## MnCo2Pd3Ni6 (Pm)
PET-OMat-S (machine-learned potential) results
B0: 169 GPa

## WMoC (P21212)
PET-MAD-S 1.6 (machine-learned potential) results
B0: 294 GPa